* zinc-blende InP (F-43m), Be on In's site next to N on P's site, charge +2, Cs symmetry, local vibrational mode: the 6th highest of 9 found about its light atoms, in a phonon gap: DFT (r2SCAN) share of the mode's kinetic energy (on a P 1.62 Å from the defect's N) 0.03
* hexagonal GaN, Be_Ga-Be_Ga pair, charge -1, Cs symmetry, local vibrational mode: the highest of 9: DFT (r2SCAN) (remark: may lie within the host's longitudinal optical band) share of the mode's kinetic energy (on the defect's Be with the shorter distance to its nearest N) 0.52, share of the mode's kinetic energy (on an N 1.70 Å from the defect's Be) 0.19, share of the mode's kinetic energy (on an N 1.71 Å from the defect's Be) 0.07, share of the mode's kinetic energy (on an N 1.72 Å from the defect's Be) 0.04, angle of the motion from the c axis (for the defect's Be with the shorter distance to its nearest N) 89 degrees
* 4H-SiC, C_Si-Mg_Si pair, 4H polytype, charge +1, Cs symmetry, local vibrational mode: the 4th highest of 4, mostly of atoms other than the defect's C, in a phonon gap: DFT (r2SCAN) (remark: the ground state's spin is unsure) share of the mode's kinetic energy (on a C 1.43 Å from the defect's C) 0.28, share of the mode's kinetic energy (on a nearby C, the higher in share of 2 such) 0.21, share of the mode's kinetic energy (on a C 1.56 Å from the defect's C, the higher in share of 2 such) 0.07, share of the mode's kinetic energy (on a C 1.56 Å from the defect's C, the lower in share of 2 such) 0.04, share of the mode's kinetic energy (on a nearby Mg) 0.03, share of the mode's kinetic energy (on a nearby C, the lower in share of 2 such) 0.03